Formula & Space group & System & Theory & Result & experiment \\
\hline
MgZnO2 & #115 & temperature: 300 & PBEsol & lattice thermal conductivity along the most conductive direction at room temperature from the Boltzmann transport equation with PBEsol 42.97 W/m·K; κl,avg (300 K, isotopically pure, BTE, PBEsol) 42.17 W/m·K; proportion of heat-carrying phonon scattering caused by 4-phonon interactions at room temperature (Peierls-Boltzmann equation, DFT-PBEsol) 6.5 %; thermal-conductivity-weighted median phonon mean free path Λ50 at room temperature (Boltzmann transport, PBEsol) 85.5 nm; phonon thermal conductivity in the a direction at room temperature from the BTE with PBEsol force constants 42.97 W/m·K; b-axis lattice thermal conductivity κ_lat at room temperature (PBEsol, phonon BTE) 42.97 W/m·K & - \\
Hg2TaNbH2S4 & #156 & - & r2SCAN+rVV10 & heat of formation -0.79 eV per atom & - \\
Mg5ZnSb4 & #6 & - & phonons at Γ and the response to a field (r2SCAN) & total (electronic + ionic) dielectric constant passed to AMSET 32.1; effective polar-optical-phonon (POP) energy 22 meV & - \\
NaZn4AuSc2O8 & #166 & - & PBEsol & heat of formation -2.02 eV per atom & - \\
AlGe8P & Imm2 & - & B3LYP & calculated E_gap 0.84 eV & - \\
CrTiTaO6 & P42nm & - & HSE06 & calculated E_gap 3.55 eV & - \\
scrutinyite-type SnO2 & - & - & r2SCAN & total (electronic + ionic) dielectric constant 11.6 & SnO2 (cassiterite, P42/mnm): static permittivity 14 (natural mineral grains) \\
Pt5Te6 & #166 & - & r2SCAN+rVV10 & rigidity modulus 32 GPa; Young's modulus (Y) 82 GPa & - \\
half-Heusler TiCoAs & - & - & r2SCAN & theoretical density 7.00 g/cm³; energy above the convex hull of competing phases -153 meV atom⁻¹; cohesive energy Ec 4.95 eV per atom & - \\
LaSm2Th4N7 & P63/mmc & - & r2SCAN & optical transmission window width above the lowest-energy plasmon 0.00 eV; width of the hyperbolic energy window 0.00 eV; CIELAB chroma 39; lightness index L* 46; redness (a*) 39; b* -1 & - \\
Lu3ZrHgTl3 & #99 & - & r2SCAN & heat of formation -0.30 eV per atom & - \\
Cu2ZnHfTe4 & P-42m & carriers: holes & a thermal average over PBEsol's bands (fitted to HSE06's, with spin-orbit coupling) & valence-band conductivity effective mass based on HSE06 bands 0.513 mₑ & - \\
Rb3P6N11 & #100 & - & PBEsol & magnetic moment 0.00 μ_B/atom & - \\
Mn3NbO8 & #3 & - & HSE06 & calculated E_gap 2.00 eV & - \\
Cd4Se3S & #31 & temperature: 300 & r2SCAN & lattice thermal conductivity along [001] at room temperature obtained by solving the BTE with r2SCAN force constants 6.58 W/m·K & - \\
PdRe2O8 & #20 & - & HSE06 & calculated direct gap Eg^dir 3.04 eV & - \\
CuB3SeS3 & #12 & - & r2SCAN & mean atomic volume 15.1 Å3/atom & - \\
Ti3MoC4 & #166 & - & r2SCAN & magnetic moment 0.00 μ_B/atom & - \\
Y2WN4 & #62 & - & a learned potential, at 300 K with vibrations, on a structure that the potential relaxed and DFT didn't & MLIP atomic volume at room temperature with phonon contributions 15.36 Å3/atom & - \\
Mg5Ga3 & #140 & (112) facet & r2SCAN & work function 3.75 eV & - \\
MgSc6SiO12 & R-3 & temperature: 300 & Boltzmann equation in r2SCAN & lattice thermal conductivity (κxx + κyy + κzz)/3 at room temperature in r2SCAN 16.8 W/m·K; lattice thermal conductivity along the least conductive direction at room temperature (BTE, r2SCAN) 16.75 W/m·K; r2SCAN Boltzmann-transport lattice thermal conductivity anisotropy (highest/lowest direction) at room temperature 1.01; mean ratio of phonon line width to phonon frequency at room temperature (DFT-BTE, r2SCAN) 1.05 %; proportion of κL due to wave-like phonon tunnelling at room temperature (Boltzmann equation, r2SCAN) 4.24 % & - \\
PrZn2N2 & P-3m1 & - & PBEsol & mean atomic volume 13.1 Å3/atom & - \\
V3B7O12NI & #120 & - & r2SCAN+U & mean atomic volume 9.4 Å3/atom & - \\
CrVO4 & Cc & - & r2SCAN+U & heat of formation -2.33 eV per atom & - \\